First-principles data

Within r2SCAN+rVV10, EtOH adsorbed on Ru(0001), with a full layer of H in fcc hollows (molecularly adsorbed at 0.99 per nm²) is found to have a deformation energy of the surface of 0.01 eV, a deformation energy of the adsorbate of 0.00 eV, an interaction energy of the deformed adsorbate and surface of -0.40 eV and a nonlocal dispersion term of the adsorption energy of -0.25 eV. Within RPBE//r2SCAN+rVV10, the ligand transfer Cl* + BBr3 → Br* + BClBr2, which hands Br to a top Hf atom (originally bonded to 4 O and 3 Cl) on Cl-terminated (-111) surface of monoclinic HfO2 with 9.2 Cl atoms per nm² (1.31 nm² supercell) (remark: r2SCAN+rVV10 missed its lab check on barriers; a lower path may exist; includes the strain of a crowded layer) is found to have an activation barrier (from the adsorbed state) of 1.63 eV, a transition-state energy (relative to the separated reactants) of 1.86 eV and an overall barrier (largest rise from any state to a later one, desorption included) of 1.86 eV. gaseous Zn(NH2) (name: amidozinc) was studied in binary-encounter-Bethe (BEB) theory on Hartree-Fock orbitals with an ωB97M-V threshold (remark: not checked against measurements), where its total electron-impact ionization cross section at 70 eV equals 5.82 Å², its total electron-impact ionization cross section at 100 eV equals 5.72 Å², its total electron-impact ionization cross section at 200 eV equals 4.80 Å², its total electron-impact ionization cross section at 500 eV equals 3.10 Å² and its total electron-impact ionization cross section at 1000 eV equals 2.00 Å². Within LAK on r2SCAN geometries, Si (Fd-3m) with B on 0.463% of the Si sites (2.3×10²⁰ cm⁻³) (periodic array of neutral dopants, at the undoped r2SCAN lattice, no spin-orbit coupling) (remark: the same calculation in HSE06 missed its lab check) is found to have a calculated change in the band gap on doping (between the host-like band edges) of -0.010 eV. Within HSE06 + one-dimensional multiphonon theory, interstitial B in diamond cubic Si (M_tot = 0 μ_B at q = +1, M_tot = 1 μ_B at q = 0) (remark: one charge is never the lowest (negative U); the carrier changes its orbital on the way; from an extrapolated curve; other routes probably dominate; such values missed their lab check badly, and real capture can be far faster) is found to have a direct multiphonon capture cross-section at 300 K (electron capture at charge +1) of 8.3e-16 cm², a direct multiphonon capture cross-section at 150 K (electron capture at charge +1) of 9.7e-18 cm², a direct multiphonon capture cross-section at 450 K (electron capture at charge +1) of 3.1e-15 cm², a direct multiphonon capture coefficient at 300 K (electron capture at charge +1) of 1.7e-08 cm³/s and an activation energy of the capture cross-section near 300 K (electron capture at charge +1) of 0.11 eV. the second intermediate in the aqueous cleavage of the Si-O bond of Si-OH at a corner of the cube Si8O12, whose other corners bear H (a cluster model of SiO2) by HF with H3O⁺ (3 further explicit waters, etchant at 1 mol/L, its parts already together, associative path; at this point: adduct) was studied in ωB97M-V/SMD//B3LYP-D4, where its Si-O Wiberg bond order (bond to the leaving group) equals 0.48, its intrinsic atomic orbital charge on the central Si equals 1.91 e, its intrinsic atomic orbital charge on the leaving O equals -0.69 e and its Si-F Wiberg bond order (new bond) equals 0.40. Within LAK on r2SCAN geometries, an O atom (bonded to 4 Ga; to 2 Ga without the defect; 3.82 Å from the defect) at an O vacancy holding two H (charge 0; as two H on metals; the missing O was bonded to 3 Ga; nearest metals Ga at 1.6 Å, Ga at 2.2 Å, Ga at 3.1 Å, Zn at 3.2 Å and Ga at 3.3 Å) in amorphous GaZnO_x (Ga/Zn = 2/1) (remark: such values missed their lab check; a learned potential made the glass) is found to have a quadrupole coupling C_Q of ¹⁷O of 3.31 MHz. Os on Si's site in α-quartz SiO2 in P3221 (net spin 3 μB at charge -1 and 2 μB at charge -2, in a metastable form at charge -2) was studied in DFT (r2SCAN) (remark: the carrier changes its orbital on the way; such barriers missed their lab check, and real ones can be far lower), where its classical capture barrier from the configuration-coordinate curves (electron capture at charge -1) equals 0.26 eV and its Marcus capture barrier (electron capture at charge -1) equals 0.25 eV. Within DFT (r2SCAN), an Ir dopant on an Al site in corundum (Al2O3) (lowest formation energy configuration for each q) (remark: the supercell may bias an open shell's anisotropy; not checked against measurements) is found to have a slope of the formation energy with tensile biaxial strain in the (001) plane (charge +2, Fermi level at the valence band top) of -43 meV/%, a slope of the formation energy with tensile strain under uniaxial stress along [100] (charge +2, Fermi level at the valence band top, minimum over orientations) of -28 meV/% and a slope of the formation energy with tensile strain under uniaxial stress along [100] (charge +2, Fermi level at the valence band top, maximum over orientations) of 7 meV/%. Within HSE06 (relaxed in HSE06), O-vacancy defect in a-InGaZnO4 cooled at 3 K ps⁻¹ (168-atom cell, configuration 5) (remark: a learned potential made the glass; not checked against measurements) is found to have a long-range migration barrier from the deepest site (charge +2) of 1.57 eV. Within r2SCAN with spin–orbit coupling + Boltzmann transport with a constant mean free path, La4CoCd in F-43m (r2SCAN structure) (remark: the same calculation in r2SCAN missed its lab check) is found to have an apparent carrier density from the size of the mean Hall coefficient at 295 K of 0.606 ×10²² cm⁻³ and a Hall mobility at 295 K per nm of mean free path of 2.21 cm²/(V s). the aqueous equilibrium [Cu(H2O)4]⁺ + C3H3N2⁻ ⇌ [Cu(C3H4N2)(OH)] + 3 H2O (ligand, in any protonation state: imidazole) was studied in DLPNO-CCSD(T)/CBS//B3LYP-D4 plus ωB97M-V/SMD solvation with no outer waters (remark: the same calculation in ωB97M-V/SMD missed its lab check; the method's mean absolute error on like measurements is 9.5 log units), where its log10 of the binding constant at 25 °C equals 23.1. Within r2SCAN-D4//PBE0-D3(BJ), the gas-phase reaction Cu2Cl2 → 2 CuCl (remark: not checked against measurements) is found to have a dissociation enthalpy at 298 K of 226.5 kJ/mol. the O-site F dopant in amorphous InGaZnO (In/Ga/Zn = 3/1/1) (O site, pre-defect bonds to In of 2.06/2.06/2.17 Å, EF = EC, vs. ½F2 and ½O2) was studied in DFT (r2SCAN) (remark: a learned potential made the glass; not checked against measurements; one site in one model; in a larger cell the conduction band may take its electrons), where its formation energy (charge -1) equals -0.29 eV. tin substituting for germanium in a free-standing black-phosphorus-like puckered GeSe monolayer was studied in hybrid DFT (HSE06) (remark: such sites, shapes and spins missed their lab check), where its net spin moment (charge 0) equals 0.0 μB, its distance from the Sn atom to its nearest neighbour, Se (charge 0) equals 2.71 Å, its Bader charge of the Sn atom (charge 0) equals 0.91 e, its net spin moment (charge -2) equals 0.0 μB, its distance from the Sn atom to its nearest neighbour, Se (charge -2) equals 2.73 Å and its Bader charge of the Sn atom (charge -2) equals 0.58 e. monoclinic (P21/c) Hf0.5Zr0.5O2 with La on 6.25% of the cation sites and compensating vacancies on 1.56% of the O sites (clamped to the polar phase's (001) plane at +2% biaxial strain, in its own lowest orientation, one quasi-random Hf15Zr15La2O63 cell) was studied in HSE06 on r2SCAN+rVV10 geometries (remark: not checked against measurements), where its energy relative to the polar Pca21 film equals -62.7 meV per formula unit. Ru dopant at the fcc-Cu Σ27[1-10](115) STGB (solute coverage of one atom per 1.00 nm²) was studied in DFT (r2SCAN) (remark: not checked against measurements), where its free-surface segregation energy from a substitutional site in bulk Cu (negative if bound) (solute at its most stable site on either fracture surface) equals 0.01 eV. gaseous Sc(NCO)3 (name: tris(isocyanato)scandium) was studied in ωB97X-D3(BJ), where its zero-point energy equals 1.083 eV. Within DFT (r2SCAN), polar orthorhombic (Pca21) HfO2 with Er on 18.8% of the cation sites and compensating vacancies on 4.69% of the O sites (stress-free, one quasi-random Hf26Er6O61 cell) (remark: not checked against measurements; the polar phase is strongly distorted) is found to have a Hill bulk modulus of 208 GPa and a Hill shear modulus of 90 GPa. Within r2SCAN+rVV10, NH2 adsorbed on fluorinated rutile TiO2(110), with 5.2 terminal F and 5.2 bridging F per nm² (coverage 0.87 per nm², intact) (remark: the surface is metastable, as it has a lower form) is found to have a net Bader charge on the adsorbate of 0.17 e, a vacuum level shift on adsorption of -0.84 eV and a magnitude of the adsorbate's Hirshfeld spin moment of 0.93 μB. Within RPBE on rescaled r2SCAN geometries, N at a vacancy trap on the Si sublattice of TiSi2 in No. 70 (relative to the vacancy-free host, N adjacent to 1 Si and 3 Ti, NH3 as N source and H2 as by-product, pure Si as reservoir for the removed Si) (remark: not checked against measurements) is found to have a solution energy (without zero-point energy) of 3.11 eV and a solution energy (with zero-point energy from r2SCAN) of 2.69 eV. Within PBE0-D3(BJ)/SMD//B3LYP-D4 with no outer waters, the aqueous half-reaction [VO(OH)(H2O)4]⁺ + H⁺ + e⁻ ⇌ [V(OH)2(H2O)4]⁺ (remark: the same calculation in ωB97M-V/SMD missed its lab check; the method's mean absolute error on like measurements is 0.38 V) is found to have a standard reduction potential vs SHE of 0.52 V. An O atom (bonded to 1 In and 2 Ga; to 2 In and 2 Ga without the defect; 3.32 Å from the defect) at an O vacancy (charge +2; the missing O was bonded to 2 In, 1 Ga and 1 Zn; nearest metals Zn at 1.9 Å, Ga at 2.0 Å, In at 2.4 Å, In at 2.6 Å and Ga at 3.3 Å) in amorphous multicomponent oxide with In, Ga and Zn cations in a mole ratio of 2:1:2 was studied in DFT (r2SCAN) (remark: not checked against measurements; a learned potential made the glass; without the cell's charged background, about 0.2 eV higher per unit of positive charge; with the core hole its sign may differ), where its initial-state O 1s binding-energy shift (relative to its element's mean in the defect-free film) equals 0.00 eV and its initial-state O 1s binding-energy shift (relative to the same atom without the defect) equals -0.11 eV. Within r2SCAN-D4/SMD//B3LYP-D4, acid attack by aqueous H3O⁺ on the silicon nitride model cluster Si(NH2)3-NH2 with hydrolysis of its Si–N bond (3 added explicit waters, c(etchant) = 1 mol/L, along the associative path) (remark: this method missed its lab check) is found to have a Gibbs energy of the reactant complex relative to the separated reactants (25 °C) of -32.6 kJ/mol, a Gibbs energy of the first transition state relative to the separated reactants (Si-O forms, 25 °C) of -6.4 kJ/mol, a Gibbs energy of the first intermediate relative to the separated reactants (adduct, 25 °C) of -26.6 kJ/mol, a Gibbs energy of the second transition state relative to the separated reactants (3 H transfers, 25 °C) of -25.1 kJ/mol, a Gibbs energy of the second intermediate relative to the separated reactants (adduct, 25 °C) of -98.1 kJ/mol and a Gibbs energy of the third transition state relative to the separated reactants (Si-N breaks, 25 °C) of -56.9 kJ/mol. Within transition-state theory on HSE06-D3(BJ)//r2SCAN+rVV10, the reaction SiH4(g) → SiH3* + H* (dissociative adsorption; SiH3 goes to the Ge rest atom and H to the Ge adatom) at an adatom and the nearest rest atom (bare Ge and bare Ge) on clean germanium (111) surface with a 2×2 array of adatoms (1.66 nm² supercell) (remark: r2SCAN+rVV10 missed its lab check on barriers) is found to have a log10 of the rate of crossing the barrier in s⁻¹ (from the gas at 1 Torr, per free site, 300 °C) of -1.8, a log10 of the rate of crossing the barrier in s⁻¹ (from the gas at 1 Torr, per free site, 400 °C) of -1.2, a log10 of the rate of crossing the barrier in s⁻¹ (from the gas at 1 Torr, per free site, 500 °C) of -0.7, a log10 of the rate constant of crossing the barrier in s⁻¹ (from the adsorbed state, 300 °C) of 3.5, a log10 of the rate constant of crossing the barrier in s⁻¹ (from the adsorbed state, 400 °C) of 4.5 and a log10 of the rate constant of crossing the barrier in s⁻¹ (from the adsorbed state, 500 °C) of 5.2. The reaction MoO2Br2 → MoOBr2* + O* on clean cobalt (0001) surface (surface cell area 0.84 nm²) was studied in optB88-vdW//r2SCAN+rVV10 (remark: r2SCAN+rVV10 missed its lab check on barriers; from a constrained structure, not a true saddle; the adsorbed molecule has a nearly broken bond), where its activation barrier (from the adsorbed state) equals 0.59 eV. Antisite disorder in Os2Al3 in I4/mmm (long-range order parameter 0.75, where 1 is ordered and 0 random, begun with parallel moments) was studied in DFT (PBEsol), where its rough share of the projected density of states at the Fermi level (on Al) equals 6 % and its rough share of the projected density of states at the Fermi level (on Os) equals 94 %. Within rev-vdW-DF2, solid Ga2(C5H9O2)2(Et)4 (C5H9O2 has SMILES [O-]CC1CCCO1) (molecular solid, P21/c, 4 f.u. per primitive cell, assumed isostructural with the aluminum analogue) is found to have a mean Ga-O bond length of 2.190 Å, a mean Ga-C bond length of 1.985 Å, a shortest intermolecular C-H contact of 2.74 Å, a shortest intermolecular H-H contact of 2.19 Å and a shortest intermolecular C-C contact of 3.50 Å. Within DFT (PBEsol), the β-Sn symmetric tilt GB (rotation axis [010], GB plane (301)) (remark: the same calculation in r2SCAN missed its lab check; may depend on the cell's size; sensitive to the k-points) is found to have a grain boundary energy of 0.084 J/m². Within DFT (r2SCAN), R3m-phase InGaZnO4 doped on the Zn site at Sb/(Sb + Zn) = 11.1 at.% (1.4×10²¹ Sb atoms/cm³) (Ga/Zn layer-ordered crystal, periodic neutral dopants, pristine r2SCAN cell, no SOC) (remark: not checked against measurements; one dopant per cell can't show mixed charge states) is found to have a number of free electrons per dopant of 1. the gas-phase reaction Sn(OtBu)4 → Sn(OtBu)3 + OtBu was studied in r2SCAN-D4//PBE0-D3(BJ) (remark: not checked against measurements), where its bond dissociation enthalpy at 298 K equals 297.6 kJ/mol. the metathesis reaction Ir(CH2CHCH2)(CO)3 + BH3 → IrH(CO)3 + BH2CH2CHCH2 in the gas phase was studied in CCSD(T)//ωB97X-D3(BJ) (remark: not checked against measurements), where its reaction enthalpy at 298 K equals 8.6 kJ/mol.